{"compound": "Bi2Se2Te", "space_group": "R3m", "system": "ultrathin sheet, 2 ML", "method": "rVV10", "cleavage energy [J/m²]": 0.5}
{"compound": "Ta4MoWO12", "space_group": "C2/m", "method": "DFT-r2SCAN", "remark": "doubtful", "density of states within about 0.4 eV of the Fermi level [states/eV per atom]": 0.241, "spin polarisation near the Fermi level [%]": 32.71}
{"compound": "CuGeAsSe", "space_group": "R3m", "system": "(11-20) surface, 7.9 Å film", "method": "BEEF-vdW", "electron affinity [eV]": 4.9}
{"compound": "CdZn2SSe2", "space_group": "I-4m2", "system": "neutral zinc antisite on the cadmium site, 30-atom host supercell, chemical potentials taken from the elemental phases", "method": "PBEsol+D3", "remark": "doubtful: it includes the strain energy of another functional's geometry", "formation energy [eV]": 0.0}
{"compound": "Pd2AgSn4", "space_group": "R-3m", "system": "(10-11)-oriented surface, d_slab = 11.2 Å", "method": "DFT-HSE06", "calculated band gap [eV]": 0.0}
{"compound": "Al5P2Sb3", "space_group": "Imm2", "system": "(100) surface, 6.2 Å film", "method": "sX-LDA", "electron affinity [eV]": 5.1}
{"compound": "NaMg2AlSeS3", "space_group": "Cm", "method": "DFT (LDA)", "formation energy [eV per atom]": -1.3}
{"compound": "Cs3SO4F", "space_group": "P-43m", "system": "chlorine at the fluorine position, on 1 of 4 sublattice sites", "method": "DFT (LDA)", "remark": "doubtful: it includes the strain energy of another functional's geometry", "substitution energy [eV]": 2.1}
{"compound": "PtNi3Zn4", "space_group": "Pmmm", "method": "DFT-r2SCAN", "density of states within about 0.4 eV of the Fermi level [states/eV per atom]": 0.325}
{"compound": "In2GaBAs4", "space_group": "Pm", "system": "Se substituting for As (site 7 of 8), 1 in 16", "method": "DFT-HSE06", "remark": "doubtful", "substitution energy [eV]": 0.1}
{"compound": "A15 Nb3Sn", "space_group": "Pm-3n", "system": "Sb substituting for Sn, 1 in 8", "method": "DFT-r2SCAN", "density of states within about 0.4 eV of the Fermi level [states/eV per atom]": 1.078}
{"compound": "HfZr2S6", "space_group": "R-3", "system": "ultrathin sheet, thickness 1 layer", "method": "rVV10", "cleavage energy [J/m²]": 0.4}